Computed values

Task: estimate the r²SCAN result for neutral V_Rh in Rh2Pt3 [I4/mmm, tetragonal] (Rh-rich environment, 45 atoms per supercell).
Answer: formation enthalpy 0.8 eV

Task: estimate the mBEEF result for neutral V_Ag in RhAg2In [P4/mmm, tetragonal] (32-atom cell, μi = μi(pure element)) (remark: doubtful: it includes the strain energy of another functional's geometry).
Answer: formation enthalpy 0.7 eV

Task: estimate the GGA-PBEsol result for a neutral Au vacancy in RhPt6Au [P4/mmm] (32-atom cell, from the pure elements).
Answer: formation enthalpy 0.9 eV

Task: estimate the PET-OMAD-S (machine-learned potential) result for a neutral Rh-on-Ir antisite in Nb2IrRh [P4/mmm] (32-atom cell, from the pure elements).
Answer: formation enthalpy 0.2 eV

Q: What does r²SCAN+rVV10 give for a neutral Ni vacancy in Zr2Pt3NiSi4 [P-4m2] (40-atom cell, from the pure elements)?
A: The formation enthalpy is 1.6 eV.

Task: estimate the HSE result for neutral Ta_Bi in rhombohedral double perovskite Ba2BiTaO6 (40-atom cell, μi = μi(pure element)) (remark: doubtful: it includes the strain energy of another functional's geometry).
Answer: formation enthalpy -1.7 eV

Task: estimate the optPBE-vdW result for a neutral P-on-Al antisite (site 3 of 3) in Ga5Al3P2As6 [Pm] (32-atom cell, from the pure elements) (remark: doubtful: it includes the strain energy of another functional's geometry).
Answer: formation enthalpy 2.8 eV

Q: What does SevenNet-l3i5 (machine-learned potential) give for neutral As_Ga (next to 3 P and 1 Sb) in Ga4PAsSb2 [R3m, rhombohedral] (32-atom cell, μi = μi(pure element))?
A: The formation enthalpy is 1.4 eV.

Q: What does rSCAN give for neutral Cr_Zn in Zn2CrAl3O8 [R-3m, rhombohedral] (28-atom cell, μi = μi(pure element)) (remark: doubtful: it includes the strain energy of another functional's geometry)?
A: The formation enthalpy is 1.1 eV.

Q: What does GGA-PBEsol give for a neutral F interstitial in Cd2HgZnS4 [P1] (32-atom cell, from the pure elements)?
A: The formation enthalpy is -1.4 eV.

Task: estimate the GGA-PBEsol result for neutral V_Co (site 3 of 3) in Co6AlGe [P4/mmm, tetragonal] (32-atom cell, μi = μi(pure element)).
Answer: formation enthalpy 0.6 eV

Task: estimate the GGA-PBEsol result for a neutral Mn-on-Rh antisite in Ca2MnRh3 [R-3m] (36-atom cell, from the pure elements).
Answer: formation enthalpy 1.1 eV

Task: estimate the GGA-PBEsol result for a neutral Sn vacancy (site 1 of 2) in RbKSn2Bi2 [P3m1] (24-atom cell, from the pure elements) (remark: doubtful).
Answer: formation enthalpy 1.2 eV

Task: estimate the rVV10 result for neutral In_Pt (next to 6 In and 2 Pt) in Pt3In4 [R-3m, rhombohedral] (In-rich environment, 28 atoms per supercell) (remark: doubtful: it includes the strain energy of another functional's geometry).
Answer: formation enthalpy 0.4 eV

Task: estimate the GGA-PBEsol result for neutral v_Mn (next to 4 Cr and 4 V) in VCr2Mn3 [P4/mmm, tetragonal] (24-atom cell, μi = μi(pure element)).
Answer: formation enthalpy 2.1 eV

Q: What does HSE give for neutral Y_In in Y4In2O [I4/mmm, tetragonal] (35-atom cell, μi = μi(pure element)) (remark: doubtful: it includes the strain energy of another functional's geometry)?
A: The formation enthalpy is 3.7 eV.

Q: What does SCAN+rVV10 give for neutral Ba_Ti in Ba2Ti2O5 [P4/mmm, tetragonal] (36-atom cell, μi = μi(pure element)) (remark: doubtful: it includes the strain energy of another functional's geometry)?
A: The formation enthalpy is 2.1 eV.

Q: What does HSE give for neutral V_Si in Na2MnSiSe4 [P-4, tetragonal] (32-atom cell, μi = μi(pure element)) (remark: doubtful: it includes the strain energy of another functional's geometry)?
A: The formation enthalpy is 5.8 eV.

Task: estimate the N12 result for neutral Zn_V in VRu2Zn [Fm-3m, cubic] (32-atom cell, μi = μi(pure element)) (remark: doubtful: it includes the strain energy of another functional's geometry).
Answer: formation enthalpy 1.1 eV

Q: What does TM give for a neutral Se vacancy in Mo3VS6Se2 [P-6m2] (36-atom cell, from the pure elements) (remark: doubtful: it includes the strain energy of another functional's geometry)?
A: The formation enthalpy is 1.6 eV.

Q: What does vdW-DF2 give for a neutral Zr vacancy in ZrTi2N3 [I4/mmm] (30-atom cell, from the pure elements) (remark: doubtful: it includes the strain energy of another functional's geometry)?
A: The formation enthalpy is 1.6 eV.

Task: estimate the r²SCAN-L result for neutral Ir_V in Y2VIr3 [R-3m, rhombohedral] (24-atom cell, μi = μi(pure element)) (remark: doubtful: it includes the strain energy of another functional's geometry).
Answer: formation enthalpy 0.6 eV

Task: estimate the PET-OMat-S (machine-learned potential) result for neutral V_Cd (site 2 of 2) in YCd2SbO6 [R3, rhombohedral] (40-atom cell, μi = μi(pure element)).
Answer: formation enthalpy 4.6 eV

Task: estimate the MACE-MPA-0 (machine-learned potential) result for neutral C_N in Ta6CN2 [P-3m1, trigonal] (36-atom cell, μi = μi(pure element)).
Answer: formation enthalpy 0.8 eV